* Ba2Sr2Ti2Te3Se5 (space group P1): AM05 (remark: doubtful: it includes the strain energy of another functional's geometry) mixing energy relative to BaSrTiSe$_4$ and BaSrTiTe$_4$ in the P21/m structure 13.04 meV atom⁻¹
* Ba$_2$Sr$_2$Ti$_2$Te$_7$Se (space group P1, No. 1): AM05 (remark: doubtful: it includes the strain energy of another functional's geometry) mixing energy relative to BaSrTiSe$_4$ and BaSrTiTe$_4$ in the P21/m structure -2.199 meV atom⁻¹